Calculated properties

rhombohedral rhodium(III) oxide (Rh2O3) in R-3c, no. 167 (wavelength: 320) was studied in HSE06 with independent particles, where its absorption coefficient α at λ = 320 nm from the HSE06 band structure equals 55.14 per μm and its independent-particle optical dielectric constant from the HSE06 band structure equals 7.86.